DFT results

With WC, we obtain for LaAuAl3Ga3 in P4mm (remark: doubtful: it includes the strain energy of another functional's geometry) a mixing energy relative to LaAuGa6 and LaAuAl6 in the P4/mmm structure of -29.78 meV atom⁻¹.